{"compound": "BCT-zinc monoxide", "system": "ε_biax = +3% in the (001) plane", "method": "PBEsol", "directional harmonic mean hole mass ⟨1/mh*⟩⁻¹ [m_e]": 0.333, "E_strained − E_unstrained [meV per atom]": 9.295, "mean in-plane normal stress in the tension-positive convention [GPa]": 4.311, "measured": "unstrained ZnO (wurtzite, P63mc): hole mass = 0.59 m_e"}